potassium aluminium molybdate (KAlMo2O8) (space group P-3m1), (10-10) facet, 9.7 Å film by r2SCAN → calculated bandgap energy 0.68 eV
germanium disulphide (GeS2) (space group P42/nmc), sheet, 4 layers by PBE+D3(BJ) → calculated bandgap energy 1.13 eV; vs lab value: bulk GeS2 (amorphous): optical gap 3.15 eV